DFT-HSE06 run on SnAu5 (R32, no. 155), Na_Sn center, substituted fraction x = 1/4 (remark: doubtful) finished: substitution energy E_sub = -0.23 eV
DFT-HSE06 run on CdHg2STe2 (Cm), Zn substituting for Cd, 1 in 6 (remark: doubtful: it includes the strain energy of another functional's geometry) finished: substitution energy E_sub = -0.07 eV